Relaxed structures from a DFT study of Ga on Al's site next to a vacancy of O in Al2O3 (C2/m)

They can include metastable forms and reference structures, such as a clean host or a free molecule. Learned potentials proposed many of the starting structures, and made any amorphous part.

A periodic cell (Al75GaO113), relaxed in HSE06:
189
Lattice="1.3653 11.6324 -5.4461 -10.4372 5.8162 -5.4461 3.1706 7.2702 10.8922" pbc="T T T"
Al -8.394 14.538 -9.277
Al -8.4 17.451 -9.278
O -8.018 11.634 -7.572
O -8.009 14.539 -7.57
O -8.007 17.451 -7.571
Al -5.199 13.012 -7.055
Al -5.192 15.962 -7.055
O -4.235 11.582 -6.757
O -4.268 14.496 -6.771
Al -8.305 10.179 -6.442
Al -8.321 13.08 -6.436
Al -2.429 14.528 -6.442
Al -8.318 15.992 -6.439
O -6.526 10.174 -5.762
O -0.593 11.614 -5.813
O -6.493 13.075 -5.81
O -6.489 15.99 -5.812
O -6.492 18.904 -5.809
O -8.498 8.709 -5.073
O -2.568 10.142 -5.086
O -8.492 11.639 -5.075
O -2.575 13.076 -5.075
O -8.48 14.541 -5.079
O -2.582 15.99 -5.082
Al -6.644 5.818 -4.452
Al -6.669 8.734 -4.453
Al -6.65 11.615 -4.459
Al -0.75 13.088 -4.45
Al -6.649 14.531 -4.455
Al -6.65 17.446 -4.452
Al -6.65 20.356 -4.451
Al -0.722 10.186 -4.434
O -4.799 8.723 -4.182
O 1.106 10.178 -4.118
O -4.804 11.629 -4.12
O 1.086 13.08 -4.12
O -4.809 14.539 -4.127
O -4.811 17.452 -4.126
Al -3.876 7.272 -3.84
Al -3.875 10.176 -3.843
Al -3.877 13.085 -3.836
Al -3.878 15.995 -3.84
O -6.953 4.357 -3.317
O -6.951 7.27 -3.314
O -1.044 8.722 -3.32
O -6.967 10.172 -3.296
O -1.063 11.629 -3.315
O -6.96 13.079 -3.319
O -1.061 14.541 -3.318
O -6.964 15.993 -3.319
O -6.97 18.906 -3.313
O -6.96 21.81 -3.309
O -3.479 4.352 -2.127
O -3.479 7.269 -2.136
O -3.479 10.17 -2.136
O -3.477 13.084 -2.13
O -3.48 15.992 -2.136
O -3.468 18.903 -2.137
Al -0.655 5.814 -1.608
Al -6.56 7.257 -1.607
Al -0.657 8.725 -1.607
Al -6.561 10.171 -1.599
Al -0.661 11.635 -1.607
Al -6.565 13.08 -1.614
Al -0.662 14.546 -1.612
Al -6.562 15.992 -1.613
Al -0.659 17.458 -1.619
Al -6.558 18.901 -1.609
Al -6.511 21.811 -1.618
O 0.276 4.36 -1.321
O -5.629 5.797 -1.32
O 0.273 7.271 -1.32
O -5.625 8.714 -1.32
O 0.275 10.181 -1.321
O -5.628 11.628 -1.314
O 0.272 13.09 -1.32
O -5.633 14.535 -1.324
O 0.272 16 -1.319
O -5.628 17.447 -1.326
O -5.61 20.347 -1.323
Al -3.789 5.81 -0.997
Al -3.786 8.721 -0.994
Al -3.788 11.631 -0.996
Al 2.114 13.087 -0.993
Al -3.792 14.54 -0.999
Al -3.784 17.449 -1.004
Al -3.771 20.352 -0.994
O -1.958 2.903 -0.367
O -1.958 5.814 -0.373
O -1.956 8.725 -0.369
O -7.86 10.177 -0.36
O -1.958 11.632 -0.368
O -7.86 13.087 -0.366
O -1.959 14.54 -0.374
O -1.957 17.447 -0.389
O -3.944 7.27 0.362
O -3.943 10.179 0.365
O 1.958 11.633 0.367
O -3.946 13.086 0.366
O 1.954 14.544 0.373
O -3.955 15.988 0.351
O -3.941 18.904 0.354
O -3.936 21.811 0.366
Al -2.117 4.362 0.991
Al -2.114 7.274 0.993
Al -2.113 10.184 0.997
Al -8.015 11.633 0.994
Al -2.116 13.092 0.993
Al -2.127 16.001 0.976
Al -2.112 18.894 1.002
O -0.279 4.363 1.325
O -0.276 7.274 1.323
O -6.174 8.727 1.321
O -0.271 10.181 1.32
O -6.176 11.633 1.325
O -0.272 13.088 1.319
O -6.178 14.542 1.321
O -0.284 15.997 1.324
O -6.171 17.452 1.316
O -0.266 18.901 1.321
O -6.157 20.352 1.323
Al 0.651 2.907 1.613
Al 0.658 5.817 1.612
Al -5.238 7.272 1.607
Al 0.663 8.726 1.609
Al -5.236 10.181 1.61
Al 0.662 11.635 1.608
Al -5.239 13.089 1.612
Al 0.65 14.546 1.603
Al -5.236 15.995 1.61
Al 0.656 17.445 1.605
Al -5.219 18.897 1.612
O -2.426 5.819 2.122
O -2.424 8.731 2.128
O -2.42 11.642 2.129
O -2.42 14.545 2.117
O -2.441 17.443 2.084
O -2.424 20.346 2.128
O 1.054 2.909 3.321
O 1.055 5.821 3.32
O 1.058 8.735 3.317
O -4.84 10.18 3.317
O 1.048 11.655 3.319
O -4.838 13.09 3.317
O 1.004 14.582 3.328
O -4.847 15.989 3.318
O 1.039 17.413 3.324
O 1.074 20.344 3.317
Al -2.021 8.745 3.836
Al -2.022 11.677 3.837
Al -2.035 14.643 3.832
Ga -1.883 17.169 3.865
O -1.091 7.283 4.122
O -1.093 10.208 4.123
O -6.978 11.642 4.127
O -1.106 13.155 4.127
O -6.998 14.539 4.126
Al 0.746 10.19 4.449
Al 0.747 4.365 4.451
Al 0.747 7.277 4.45
Al -5.138 11.638 4.455
Al 0.73 13.099 4.457
Al -5.154 14.542 4.456
Al 0.885 16.001 4.487
Al 0.743 18.898 4.453
O -3.314 8.729 5.079
O 2.576 10.189 5.076
O -3.315 11.64 5.081
O 2.574 13.106 5.074
O -3.327 14.539 5.089
O 2.635 15.99 5.083
O 0.591 5.815 5.817
O 0.593 8.731 5.811
O 0.589 11.649 5.811
O -5.306 13.085 5.816
O 0.593 14.575 5.8
Al 2.421 8.725 6.441
Al -3.473 10.171 6.445
Al 2.425 11.633 6.439
Al 2.451 14.532 6.455
O -1.632 10.174 6.768
O -1.63 13.085 6.766
Al -0.699 8.721 7.059
Al -0.703 11.628 7.059
O 2.103 7.268 7.577
O 2.109 10.182 7.573
O 2.11 13.089 7.574
Al 2.511 7.271 9.283
Al 2.51 10.18 9.282

A periodic cell (Al75GaO113, charge -1, net moment 1 μB), relaxed in HSE06:
189
Lattice="1.3653 11.6324 -5.4461 -10.4372 5.8162 -5.4461 3.1706 7.2702 10.8922" pbc="T T T"
Al -8.405 14.542 -9.28
Al -8.409 17.45 -9.284
O -8.029 11.639 -7.566
O -8.018 14.544 -7.571
O -8.015 17.451 -7.575
Al -5.206 13.009 -7.061
Al -5.193 15.963 -7.063
O -4.262 11.57 -6.77
O -4.274 14.496 -6.774
Al -8.32 10.184 -6.424
Al -8.328 13.086 -6.43
Al -2.433 14.517 -6.444
Al -8.322 15.996 -6.44
O -0.597 11.624 -5.811
O -6.502 13.09 -5.809
O -6.49 15.992 -5.818
O -6.491 18.903 -5.819
O -6.59 10.226 -5.702
O -8.505 8.701 -5.065
O -2.573 10.176 -5.067
O -8.523 11.672 -5.061
O -2.584 13.082 -5.075
O -8.485 14.551 -5.076
O -2.583 15.988 -5.086
Al -6.637 5.832 -4.466
Al -6.67 8.739 -4.455
Al -0.757 13.079 -4.455
Al -6.65 14.531 -4.459
Al -6.645 17.443 -4.459
Al -6.651 20.357 -4.451
Al -0.75 10.174 -4.45
Al -6.673 11.621 -4.439
O -4.802 8.723 -4.169
O 1.093 10.178 -4.122
O -4.822 11.636 -4.108
O 1.08 13.081 -4.117
O -4.812 14.539 -4.129
O -4.805 17.447 -4.138
Al -3.868 7.267 -3.856
Al -3.884 10.182 -3.85
Al -3.881 13.083 -3.835
Al -3.877 15.991 -3.844
O -6.956 4.366 -3.322
O -6.957 7.273 -3.311
O -1.047 8.721 -3.31
O -6.984 10.173 -3.272
O -1.062 11.63 -3.312
O -6.968 13.088 -3.311
O -1.064 14.54 -3.318
O -6.957 15.991 -3.322
O -6.944 18.895 -3.327
O -6.956 21.814 -3.32
O -3.481 4.346 -2.129
O -3.484 7.268 -2.14
O -3.486 10.175 -2.137
O -3.476 13.086 -2.129
O -3.48 15.99 -2.142
O -3.479 18.91 -2.149
Al -0.648 5.814 -1.598
Al -6.557 7.257 -1.613
Al -0.66 8.73 -1.606
Al -6.556 10.172 -1.588
Al -0.662 11.638 -1.607
Al -6.563 13.082 -1.609
Al -0.663 14.548 -1.612
Al -6.559 15.991 -1.614
Al -0.656 17.463 -1.627
Al -6.565 18.899 -1.615
Al -6.568 21.81 -1.612
O 0.272 4.358 -1.298
O -5.629 5.796 -1.322
O 0.268 7.278 -1.311
O -5.623 8.714 -1.314
O 0.273 10.185 -1.315
O -5.625 11.632 -1.308
O 0.272 13.092 -1.321
O -5.628 14.535 -1.325
O 0.272 16.004 -1.32
O -5.624 17.445 -1.336
O -5.634 20.357 -1.333
Al -3.788 5.808 -1.006
Al -3.786 8.722 -1.003
Al -3.783 11.634 -0.993
Al 2.113 13.089 -0.994
Al -3.786 14.543 -0.994
Al -3.781 17.452 -1.012
Al -3.794 20.358 -1.003
O -1.959 2.901 -0.369
O -1.961 5.815 -0.373
O -1.961 8.728 -0.37
O -7.861 10.181 -0.36
O -1.957 11.631 -0.367
O -7.859 13.085 -0.366
O -1.955 14.543 -0.374
O -1.96 17.454 -0.42
O -3.952 15.98 0.345
O -3.957 18.926 0.327
O -3.946 7.27 0.359
O -3.945 10.183 0.367
O 1.961 11.632 0.366
O -3.939 13.09 0.371
O 1.958 14.542 0.366
O -3.945 21.818 0.363
Al -2.121 4.358 0.987
Al -2.122 7.279 0.991
Al -2.115 10.193 0.998
Al -8.016 11.635 0.997
Al -2.106 13.108 1.017
Al -2.124 16.005 0.994
Al -2.112 18.92 0.966
O -0.286 4.363 1.331
O -0.29 7.283 1.329
O -6.174 8.731 1.312
O -0.273 10.182 1.322
O -6.174 11.636 1.32
O -0.259 13.082 1.315
O -6.167 14.541 1.32
O -0.27 15.991 1.336
O -6.153 17.446 1.318
O -0.266 18.905 1.305
O -6.158 20.352 1.325
Al 0.647 2.905 1.616
Al 0.638 5.824 1.621
Al -5.245 7.273 1.597
Al 0.66 8.728 1.613
Al -5.239 10.183 1.611
Al 0.669 11.632 1.616
Al -5.234 13.088 1.614
Al 0.67 14.535 1.622
Al -5.222 15.993 1.616
Al 0.655 17.449 1.616
Al -5.213 18.898 1.611
O -2.477 17.495 2.006
O -2.427 5.819 2.116
O -2.432 8.737 2.126
O -2.421 11.644 2.131
O -2.379 14.549 2.135
O -2.43 20.361 2.118
O 1.048 2.911 3.321
O 1.044 5.824 3.325
O 1.056 8.73 3.32
O -4.846 10.182 3.315
O 1.071 11.627 3.32
O -4.847 13.083 3.319
O 1.176 14.494 3.299
O -4.87 15.998 3.328
O 1.07 17.42 3.317
O 1.061 20.336 3.319
Al -2.024 8.756 3.831
Al -2.017 11.703 3.839
Ga -2.01 17.172 3.825
Al -1.905 14.758 3.873
O -1.095 7.292 4.115
O -1.095 10.216 4.121
O -6.997 11.63 4.126
O -1.073 13.149 4.125
O -6.992 14.53 4.133
Al 0.775 15.939 4.446
Al 0.745 4.365 4.455
Al 0.743 7.277 4.458
Al 0.746 10.185 4.457
Al -5.151 11.637 4.455
Al 0.755 13.085 4.458
Al -5.127 14.542 4.455
Al 0.721 18.868 4.452
O -3.32 8.737 5.069
O 2.587 10.171 5.08
O -3.318 11.639 5.078
O 2.601 13.061 5.093
O -3.305 14.535 5.101
O 2.589 15.987 5.091
O 0.588 5.82 5.817
O 0.594 8.728 5.815
O 0.601 11.62 5.818
O -5.31 13.082 5.814
O 0.647 14.484 5.856
Al 2.431 8.726 6.442
Al -3.477 10.185 6.439
Al 2.442 11.628 6.442
Al 2.445 14.524 6.461
O -1.634 10.174 6.765
O -1.63 13.078 6.773
Al -0.702 8.72 7.06
Al -0.698 11.626 7.054
O 2.113 7.272 7.576
O 2.124 10.176 7.579
O 2.139 13.069 7.591
Al 2.506 7.269 9.286
Al 2.521 10.172 9.288

A periodic cell (Al75GaO113, charge -2), relaxed in HSE06:
189
Lattice="1.3653 11.6324 -5.4461 -10.4372 5.8162 -5.4461 3.1706 7.2702 10.8922" pbc="T T T"
Al -8.411 17.469 -9.295
O -8.024 11.633 -7.572
O -8.046 14.538 -7.572
O -8.042 17.443 -7.574
Al -5.172 13.083 -7.032
Al -5.199 15.999 -7.044
O -4.255 11.624 -6.73
O -4.261 14.551 -6.74
Al -8.333 10.181 -6.431
Al -8.33 13.084 -6.445
Al -2.418 14.541 -6.438
Al -8.328 15.993 -6.444
O -6.483 10.204 -5.812
O -0.641 11.687 -5.763
O -6.492 13.095 -5.811
O -6.5 15.995 -5.807
O -6.492 18.895 -5.816
O -8.48 8.779 -5.074
O -2.589 10.181 -5.071
O -8.48 11.641 -5.082
O -2.602 13.114 -5.067
O -8.485 14.539 -5.076
O -2.578 16 -5.071
O -8.437 6.061 -4.948
Al -0.747 10.171 -4.478
Al -6.645 11.636 -4.46
Al -0.76 13.078 -4.454
Al -6.644 20.35 -4.461
Al -6.67 5.817 -4.443
Al -6.639 8.727 -4.45
Al -6.658 14.549 -4.449
Al -6.653 17.457 -4.441
O 1.126 10.172 -4.202
O -4.797 8.75 -4.112
O -4.811 11.648 -4.11
O 1.063 13.103 -4.107
O -4.821 14.556 -4.117
O -4.811 17.453 -4.121
Al -3.9 7.276 -3.826
Al -3.867 10.196 -3.83
Al -3.884 13.104 -3.831
Al -3.875 16.004 -3.829
O -6.977 21.773 -3.376
O -6.99 4.361 -3.284
O -6.898 7.308 -3.28
O -1.061 8.728 -3.307
O -6.95 10.196 -3.317
O -1.058 11.617 -3.306
O -6.959 13.092 -3.321
O -1.074 14.542 -3.318
O -6.969 16.003 -3.313
O -6.961 18.907 -3.313
O -3.484 4.366 -2.123
O -3.484 7.276 -2.119
O -3.469 10.194 -2.127
O -3.476 13.096 -2.132
O -3.489 15.998 -2.122
O -3.496 18.861 -2.108
Al -0.665 5.778 -1.616
Al -6.537 7.285 -1.587
Al -0.654 8.708 -1.614
Al -6.549 10.192 -1.615
Al -0.655 11.625 -1.609
Al -6.558 13.104 -1.615
Al -0.655 14.539 -1.619
Al -6.57 16.031 -1.605
Al -0.656 17.446 -1.61
Al -6.555 18.997 -1.601
Al -6.621 22.035 -1.627
O 0.254 4.317 -1.317
O -5.625 5.817 -1.294
O 0.263 7.243 -1.319
O -5.609 8.746 -1.308
O 0.273 10.168 -1.319
O -5.623 11.65 -1.308
O 0.273 13.084 -1.325
O -5.631 14.566 -1.336
O 0.284 15.99 -1.336
O -5.651 17.494 -1.315
O -5.647 20.483 -1.338
Al -3.788 5.817 -0.988
Al -3.775 8.736 -0.992
Al -3.777 11.642 -0.992
Al 2.113 13.085 -1.001
Al -3.786 14.546 -0.99
Al -3.803 17.445 -0.97
Al -3.781 20.358 -0.979
O -1.957 2.907 -0.37
O -1.957 5.811 -0.367
O -1.95 8.718 -0.379
O -7.848 10.183 -0.391
O -1.948 11.636 -0.37
O -7.856 13.087 -0.393
O -1.949 14.544 -0.384
O -1.944 17.424 -0.365
O -3.929 10.181 0.348
O -3.933 13.092 0.343
O 1.956 14.526 0.346
O -3.939 7.27 0.38
O 1.958 11.632 0.371
O -3.944 15.985 0.375
O -3.945 18.844 0.381
O -3.898 21.561 0.501
Al -2.111 4.352 0.99
Al -2.102 7.258 0.986
Al -2.108 10.176 1
Al -8.012 11.633 1.014
Al -2.102 13.091 0.996
Al -2.086 16.002 0.984
Al -2.094 18.902 1.002
O -0.275 4.359 1.323
O -0.261 7.257 1.304
O -6.177 8.708 1.285
O -0.264 10.179 1.306
O -0.258 13.083 1.305
O -6.181 14.552 1.276
O -0.24 15.995 1.301
O -6.183 17.441 1.324
O -0.244 18.883 1.321
O -6.207 20.33 1.34
O -6.142 11.631 1.384
Al 0.665 2.902 1.603
Al 0.666 5.807 1.606
Al -5.235 7.275 1.633
Al 0.652 8.719 1.608
Al -5.21 10.142 1.609
Al 0.662 11.63 1.614
Al -5.213 13.122 1.606
Al 0.673 14.536 1.608
Al -5.242 15.989 1.625
Al 0.692 17.441 1.617
Al -5.243 18.895 1.609
Al -5.242 21.778 1.597
O -2.419 5.808 2.127
O -2.36 8.699 2.101
O -2.408 11.633 2.119
O -2.356 14.562 2.099
O -2.398 17.441 2.133
O -2.356 20.321 2.167
O -4.591 9.92 3.202
O -4.594 13.338 3.2
O 1.066 2.905 3.309
O 1.063 5.815 3.307
O 1.055 8.725 3.309
O 1.046 11.627 3.319
O 1.043 14.526 3.319
O -4.862 16.031 3.33
O 1.03 17.439 3.332
O 1.044 20.356 3.324
Al -2.056 8.721 3.826
Al -2.055 14.532 3.825
Al -2.013 17.443 3.842
Al -2.085 11.628 3.854
O -1.09 7.269 4.109
O -1.115 10.176 4.11
O -1.116 13.077 4.117
O -7.01 14.412 4.105
O -1.097 15.981 4.129
Ga -5.354 11.628 4.29
Al 0.761 4.362 4.446
Al 0.747 7.27 4.447
Al 0.72 10.176 4.45
Al 0.723 13.08 4.456
Al -5.145 14.535 4.462
Al 0.737 15.978 4.465
Al 0.753 18.901 4.466
O -3.285 8.654 5.112
O 2.565 10.185 5.073
O 2.567 13.085 5.079
O -3.288 14.604 5.11
O 2.523 15.933 5.128
O -3.271 11.628 5.169
O 0.597 5.813 5.794
O 0.577 8.734 5.793
O 0.576 11.627 5.812
O 0.555 14.514 5.823
Al 2.421 8.734 6.425
Al 2.415 11.63 6.439
Al 2.403 14.536 6.436
Al -3.494 10.175 6.45
O -1.636 10.171 6.79
O -1.648 13.089 6.799
Al -0.703 8.719 7.058
Al -0.72 11.633 7.058
O 2.094 7.309 7.514
O 2.108 10.174 7.574
O 2.089 13.074 7.577
Al 2.454 7.045 9.261
Al 2.525 10.084 9.281

A periodic cell (Al75GaO113), relaxed in DD-r2SCAN (33.2% exact exchange):
189
Lattice="1.3586 11.5454 -5.41 -10.3475 5.7727 -5.41 3.1359 7.2159 10.82" pbc="T T T"
Al -8.317 14.429 -9.215
Al -8.322 17.32 -9.216
O -7.943 11.548 -7.523
O -7.934 14.431 -7.52
O -7.933 17.319 -7.521
Al -5.156 12.913 -7.008
Al -5.149 15.842 -7.008
O -4.197 11.493 -6.714
O -4.229 14.386 -6.728
Al -8.231 10.103 -6.399
Al -8.248 12.982 -6.393
Al -2.404 14.418 -6.399
Al -8.246 15.872 -6.396
O -0.584 11.527 -5.772
O -6.435 12.977 -5.769
O -6.432 15.87 -5.771
O -6.435 18.762 -5.768
O -6.465 10.098 -5.725
O -2.546 10.065 -5.054
O -2.56 15.869 -5.05
O -8.426 8.644 -5.041
O -8.421 11.551 -5.044
O -2.553 12.978 -5.044
O -8.41 14.432 -5.047
Al -6.589 5.774 -4.423
Al -6.612 8.667 -4.422
Al -0.716 10.109 -4.405
Al -6.594 11.529 -4.431
Al -0.743 12.99 -4.421
Al -6.593 14.422 -4.426
Al -6.595 17.315 -4.422
Al -6.595 20.204 -4.422
O -4.76 8.657 -4.146
O 1.098 10.101 -4.089
O -4.764 11.541 -4.091
O 1.079 12.982 -4.091
O -4.769 14.43 -4.097
O -4.771 17.321 -4.096
Al -3.84 7.217 -3.813
Al -3.838 10.099 -3.815
Al -3.841 12.987 -3.81
Al -3.842 15.875 -3.814
O -6.9 4.324 -3.294
O -6.898 7.215 -3.291
O -1.039 8.657 -3.297
O -6.913 10.096 -3.275
O -1.058 11.542 -3.292
O -6.907 12.981 -3.296
O -1.056 14.431 -3.296
O -6.911 15.873 -3.296
O -6.917 18.765 -3.29
O -6.906 21.647 -3.286
O -3.446 4.319 -2.113
O -3.446 7.214 -2.12
O -3.445 10.094 -2.12
O -3.444 12.985 -2.116
O -3.446 15.872 -2.122
O -3.435 18.761 -2.122
Al -0.653 5.77 -1.597
Al -6.51 7.201 -1.596
Al -0.655 8.66 -1.596
Al -6.51 10.094 -1.589
Al -0.659 11.548 -1.596
Al -6.514 12.981 -1.603
Al -0.66 14.436 -1.602
Al -6.512 15.871 -1.602
Al -0.657 17.327 -1.607
Al -6.508 18.759 -1.598
Al -6.462 21.647 -1.606
O 0.275 4.327 -1.314
O -5.583 5.753 -1.313
O 0.271 7.217 -1.313
O -5.579 8.648 -1.312
O 0.273 10.105 -1.314
O -5.582 11.54 -1.307
O 0.271 12.992 -1.313
O -5.587 14.426 -1.316
O 0.271 15.88 -1.313
O -5.582 17.316 -1.318
O -5.564 20.194 -1.316
Al -3.757 5.765 -0.989
Al -3.755 8.655 -0.986
Al -3.757 11.544 -0.989
Al 2.097 12.989 -0.986
Al -3.761 14.431 -0.992
Al -3.753 17.318 -0.996
Al -3.74 20.199 -0.987
O -1.942 2.88 -0.362
O -1.942 5.77 -0.367
O -1.94 8.659 -0.364
O -7.795 10.101 -0.355
O -1.941 11.544 -0.363
O -7.796 12.989 -0.361
O -1.943 14.431 -0.369
O -1.941 17.316 -0.382
O -3.926 15.868 0.347
O -3.912 18.762 0.35
O -3.915 7.215 0.359
O -3.914 10.102 0.362
O 1.939 11.546 0.363
O -3.917 12.987 0.361
O 1.935 14.434 0.368
O -3.908 21.648 0.362
Al -2.103 4.329 0.984
Al -2.1 7.218 0.987
Al -2.099 10.107 0.991
Al -7.953 11.545 0.988
Al -2.102 12.993 0.986
Al -2.113 15.882 0.97
Al -2.099 18.752 0.997
O -0.28 4.33 1.318
O -0.277 7.218 1.316
O -6.127 8.661 1.315
O -0.272 10.104 1.313
O -6.129 11.546 1.318
O -0.273 12.99 1.312
O -6.131 14.433 1.314
O -0.284 15.877 1.316
O -6.125 17.321 1.31
O -0.267 18.759 1.314
O -6.111 20.2 1.316
Al 0.647 2.885 1.603
Al 0.654 5.773 1.601
Al -5.195 7.217 1.597
Al 0.658 8.659 1.599
Al -5.193 10.104 1.6
Al 0.657 11.547 1.598
Al -5.196 12.991 1.601
Al 0.645 14.437 1.593
Al -5.193 15.876 1.6
Al 0.651 17.315 1.595
Al -5.177 18.755 1.602
O -2.414 5.774 2.11
O -2.412 8.665 2.115
O -2.408 11.554 2.116
O -2.408 14.436 2.104
O -2.428 17.313 2.075
O -2.413 20.194 2.114
O 1.046 2.886 3.298
O 1.047 5.776 3.298
O 1.05 8.669 3.295
O -4.799 10.103 3.295
O 1.04 11.567 3.296
O -4.798 12.991 3.295
O 0.997 14.472 3.305
O -4.806 15.869 3.296
O 1.032 17.283 3.301
O 1.064 20.191 3.295
Al -2.012 8.679 3.811
Al -2.014 11.589 3.812
Al -2.026 14.532 3.807
Ga -1.877 17.042 3.841
O -1.086 7.228 4.094
O -1.088 10.131 4.095
O -6.925 11.554 4.098
O -1.101 13.055 4.098
O -6.944 14.43 4.097
Al 0.737 4.332 4.422
Al 0.737 7.222 4.421
Al 0.736 10.113 4.421
Al -5.1 11.55 4.426
Al 0.72 13.001 4.427
Al -5.116 14.433 4.427
Al 0.733 18.757 4.424
Al 0.87 15.881 4.457
O -3.292 8.663 5.048
O 2.551 10.112 5.045
O -3.292 11.552 5.05
O 2.548 13.008 5.042
O -3.304 14.429 5.058
O 2.607 15.871 5.051
O 0.579 5.771 5.776
O 0.58 8.665 5.771
O 0.577 11.561 5.771
O -5.271 12.986 5.775
O 0.579 14.467 5.76
Al 2.394 8.66 6.398
Al -3.453 10.095 6.402
Al 2.397 11.545 6.396
Al 2.422 14.424 6.412
O -1.627 10.097 6.725
O -1.624 12.987 6.724
Al -0.698 8.656 7.012
Al -0.702 11.541 7.013
O 2.074 7.213 7.528
O 2.079 10.105 7.524
O 2.08 12.99 7.525
Al 2.478 7.216 9.221
Al 2.478 10.103 9.221

A periodic cell (Al75GaO113, charge -1, net moment 1 μB), relaxed in DD-r2SCAN (33.2% exact exchange):
189
Lattice="1.3586 11.5454 -5.41 -10.3475 5.7727 -5.41 3.1359 7.2159 10.82" pbc="T T T"
Al -8.325 14.432 -9.217
Al -8.329 17.318 -9.221
O -7.953 11.552 -7.515
O -7.942 14.434 -7.52
O -7.939 17.319 -7.524
Al -5.161 12.908 -7.013
Al -5.147 15.841 -7.015
O -4.224 11.477 -6.727
O -4.233 14.384 -6.73
Al -8.246 10.107 -6.38
Al -8.253 12.987 -6.386
Al -2.407 14.407 -6.4
Al -8.248 15.875 -6.396
O -0.586 11.536 -5.769
O -6.442 12.991 -5.767
O -6.431 15.871 -5.776
O -6.432 18.76 -5.777
O -6.526 10.152 -5.667
O -2.558 15.866 -5.053
O -8.431 8.637 -5.033
O -2.549 10.097 -5.035
O -8.449 11.582 -5.029
O -2.56 12.981 -5.043
O -8.412 14.441 -5.043
Al -6.581 5.787 -4.436
Al -6.612 8.671 -4.425
Al -0.741 10.096 -4.42
Al -6.615 11.533 -4.411
Al -0.747 12.979 -4.425
Al -6.593 14.422 -4.429
Al -6.588 17.312 -4.429
Al -6.594 20.203 -4.421
O -4.761 8.655 -4.134
O 1.087 10.101 -4.092
O -4.779 11.548 -4.078
O 1.075 12.982 -4.087
O -4.769 14.429 -4.098
O -4.764 17.315 -4.107
Al -3.829 7.211 -3.827
Al -3.846 10.104 -3.823
Al -3.843 12.984 -3.809
Al -3.839 15.87 -3.817
O -6.901 4.331 -3.298
O -6.903 7.217 -3.287
O -1.04 8.654 -3.287
O -6.928 10.097 -3.251
O -1.055 11.541 -3.289
O -6.913 12.99 -3.288
O -1.057 14.43 -3.295
O -6.902 15.87 -3.298
O -6.888 18.752 -3.304
O -6.9 21.65 -3.297
O -3.446 4.311 -2.114
O -3.448 7.211 -2.123
O -3.45 10.098 -2.122
O -3.441 12.987 -2.114
O -3.445 15.87 -2.127
O -3.444 18.767 -2.133
Al -0.645 5.769 -1.586
Al -6.505 7.201 -1.601
Al -0.656 8.664 -1.594
Al -6.504 10.095 -1.578
Al -0.658 11.55 -1.596
Al -6.511 12.983 -1.597
Al -0.659 14.438 -1.6
Al -6.507 15.87 -1.602
Al -0.652 17.331 -1.613
Al -6.513 18.757 -1.603
Al -6.516 21.645 -1.6
O 0.272 4.325 -1.29
O -5.581 5.751 -1.314
O 0.267 7.223 -1.302
O -5.575 8.647 -1.307
O 0.273 10.107 -1.307
O -5.578 11.543 -1.301
O 0.272 12.993 -1.313
O -5.58 14.425 -1.317
O 0.272 15.883 -1.313
O -5.576 17.314 -1.327
O -5.586 20.204 -1.325
Al -3.755 5.762 -0.997
Al -3.752 8.656 -0.994
Al -3.75 11.546 -0.985
Al 2.098 12.99 -0.986
Al -3.752 14.432 -0.986
Al -3.749 17.321 -1.002
Al -3.761 20.205 -0.994
O -1.941 2.877 -0.364
O -1.943 5.77 -0.366
O -1.943 8.661 -0.364
O -7.795 10.103 -0.355
O -1.939 11.543 -0.361
O -7.794 12.987 -0.36
O -1.937 14.433 -0.369
O -1.942 17.322 -0.41
O -3.92 15.861 0.343
O -3.926 18.783 0.324
O -3.915 7.214 0.356
O -3.914 10.105 0.363
O 1.943 11.544 0.363
O -3.909 12.99 0.367
O 1.941 14.432 0.363
O -3.915 21.653 0.359
Al -2.105 4.324 0.982
Al -2.107 7.223 0.986
Al -2.099 10.116 0.992
Al -7.952 11.547 0.991
Al -2.091 13.008 1.01
Al -2.109 15.885 0.99
Al -2.097 18.777 0.963
O -0.286 4.328 1.325
O -0.289 7.226 1.324
O -6.125 8.664 1.306
O -0.272 10.105 1.317
O -6.125 11.548 1.314
O -0.259 12.984 1.31
O -6.119 14.431 1.313
O -0.27 15.87 1.329
O -6.105 17.315 1.312
O -0.266 18.762 1.3
O -6.109 20.199 1.319
Al 0.645 2.883 1.606
Al 0.635 5.779 1.611
Al -5.2 7.217 1.588
Al 0.656 8.661 1.604
Al -5.195 10.105 1.601
Al 0.666 11.544 1.606
Al -5.189 12.989 1.604
Al 0.667 14.426 1.612
Al -5.178 15.872 1.606
Al 0.651 17.317 1.606
Al -5.168 18.755 1.602
O -2.463 17.365 2
O -2.413 5.774 2.105
O -2.417 8.67 2.113
O -2.407 11.556 2.118
O -2.367 14.437 2.121
O -2.417 20.208 2.106
O 1.042 2.888 3.3
O 1.038 5.779 3.303
O 1.049 8.664 3.299
O -4.805 10.104 3.294
O 1.064 11.54 3.299
O -4.806 12.983 3.297
O 1.171 14.385 3.278
O -4.831 15.878 3.306
O 1.065 17.289 3.295
O 1.052 20.181 3.298
Al -2.013 8.691 3.807
Al -2.007 11.617 3.815
Al -1.899 14.65 3.847
Ga -2.003 17.042 3.802
O -1.088 7.237 4.088
O -1.089 10.14 4.093
O -6.943 11.541 4.098
O -1.067 13.052 4.096
O -6.937 14.42 4.105
Al 0.737 4.331 4.427
Al 0.735 7.222 4.429
Al 0.738 10.108 4.429
Al -5.112 11.549 4.427
Al 0.747 12.987 4.43
Al -5.087 14.432 4.426
Al 0.765 15.819 4.417
Al 0.712 18.725 4.423
O -3.296 8.67 5.039
O 2.563 10.094 5.05
O -3.294 11.55 5.048
O 2.578 12.962 5.062
O -3.282 14.422 5.071
O 2.565 15.866 5.06
O 0.577 5.775 5.777
O 0.583 8.661 5.775
O 0.591 11.533 5.778
O -5.273 12.982 5.775
O 0.636 14.376 5.816
Al 2.404 8.66 6.4
Al -3.455 10.108 6.397
Al 2.416 11.541 6.401
Al 2.419 14.414 6.418
O -1.627 10.097 6.723
O -1.623 12.979 6.731
Al -0.7 8.654 7.014
Al -0.695 11.538 7.009
O 2.085 7.217 7.527
O 2.096 10.098 7.531
O 2.111 12.97 7.542
Al 2.475 7.213 9.226
Al 2.491 10.095 9.228
